According to PBEsol, InCu₃O₂ (R-3m) has a min. optical phonon freq. at Γ (imag. as negative) of 73.96 1/cm.